DFT results

formula & space group & method & structural energy difference ΔE relative to the fcc phase [meV per atom] \\
\hline
Xe & Fmmm & PBEsol+D3 & 23.99 \\